Calculated properties

* α-cristobalite SiO2(101) with 4.9 single silanols per nm², loss peak (mostly the O-H stretch of weakly hydrogen-bonded OH bonded to Si) in the infrared difference spectrum (after less before, reacting groups only, field normal to the surface, 20 cm-1 line width) of the step O-Ru(C5H5)* + H2O + H2O → O-Ru(OH)* + CpH + H2O (earlier: RuCp2 binds at O-H and loses Cp as CpH), 1.6 nm² cell: r²SCAN+rVV10 (remark: not checked against measurements; the product may have lower forms) infrared intensity lost (per cell, as that of one line of the same height) 11 km/mol